Q: What does PET-OMAD-S+D3(BJ) (machine-learned potential) give for GaAl6PAs6 in Imm2?
A: The Voigt–Reuss–Hill shear modulus is 36.97 GPa, the polycrystalline Young's modulus (Hill) is 95.08 GPa, the isotropic Poisson ratio (VRH) is 0.286, the estimated Vickers hardness (empirical correlation) is 5.583 GPa, the longitudinal sound speed in the polycrystalline material is 5.649 km s⁻¹ and the aggregate shear-wave velocity VS is 3.094 km s⁻¹.